First-principles data

crystal; symmetry; case; expt.; theory; remark; result
Ge1 Hf1 Mo1; Pnma; (001)-oriented surface; -; DFT-PBEsol; -; surface energy γ 2.37 J m-2
Ni1 O6 Te1 Ti1; P-31c; -; -; r²SCAN+U; -; V/N 10.9 Å³/atom
Al3 Au1 Ta2; P63/mmc; -; -; DFT-r2SCAN; -; V/N 15.8 Å³/atom
Ta4Fe3; P6/mmm; -; -; DFT-r2SCAN; -; net magnetic moment μ 0.69 μB/atom
In2 N3 Ti5; R-3m; -; -; DFT-PBEsol; -; "crystal density 6.50 g/cm³; energy above the convex hull of competing phases 11 meV per atom; N(EF) 0.60 per eV per atom"
N3 Ta1 Zn2; Cmc21; -; -; r²SCAN+rVV10; -; "crystal density 7.83 g/cm³; energy above the convex hull of competing phases -99 meV per atom; cohesion energy 5.04 eV/atom"
Cu1 Ga1 Ti2; P4/mmm; -; -; DFT-r2SCAN; -; bulk modulus B0 130 GPa
Sr2Ca2P3; C2/m; -; -; r²SCAN+rVV10; -; "elongation ratio of the Wulff shape 1.08; particle flatness (Wulff model) 1.061; Wulff area fraction of the main facet family 27 %; area-weighted mean surface energy from the Wulff construction 0.75 J m-2; energy of formation for a particle 5 nanometres in size -1.107 eV/atom; Wulff crystal sphericity 0.92"
Mn1 O4 Rh2; Fd-3m; -; -; r²SCAN+rVV10; -; formation energy per atom -1.27 eV/atom
rhombohedral C60 polymer (C); -; (10-14)-oriented surface; C (graphite, P63/mmc): mean surface energy = 0.11 J/m² (powder); r²SCAN+rVV10; -; surface energy γ 0.08 J m-2
Tl3LaO6; P21/m; (10-1) surface; -; DFT-r2SCAN; -; surface energy γ 0.89 J m-2
C2 Ca1 O6 Rb2; R-3m; -; -; r²SCAN+rVV10; -; bulk modulus B0 52 GPa
C1 Ge1 Mn3; Pm-3m; -; -; DFT-r2SCAN; -; net magnetic moment μ 0.00 μB/atom
Au1 Ba2 Bi1; Fm-3m; -; -; evGW0; -; computed band gap Eg 1.06 eV
Cu2MoBr6; R-3; (10-14) surface; -; r²SCAN+rVV10; perhaps lowered by a distortion; surface energy γ 0.17 J m-2
double perovskite Ca2AlNbO6; -; -; -; DFT-HSE06; -; "computed direct band gap 5.19 eV; computed energy gap including spin-orbit interaction 5.11 eV"
Al1 Cd2 Cu1 S4; I-42m; -; -; DD-r²SCANH with spin-orbit coupling; -; computed band gap Eg 2.65 eV
Cs2 I8 Sn3; C2/m; -; -; DFT-HSE06; -; V/N 50.7 Å³/atom
Cu1 F40 In8 Mg7; P-1; -; -; DFT-r2SCAN; -; formation energy per atom -3.12 eV/atom
Ba1 Cu2 Pd3; P6/mmm; (10-11)-oriented surface; -; r²SCAN+rVV10; -; surface energy γ 1.59 J m-2
La2 Mo3 O12; C2/c; (110)-oriented surface; -; DFT-r2SCAN; -; valence band maximum below the vacuum level 8.29 eV
Cu2 Pd1 Zn5; I4/mmm; -; -; DFT-r2SCAN; -; formation energy per atom -0.20 eV/atom
K3 Sb1 Se4; I-43m; -; -; DFT-HSE06; -; computed band gap Eg 2.39 eV
MgIr6Si4; P-6m2; -; -; DFT-r2SCAN; -; net magnetic moment μ 0.00 μB/atom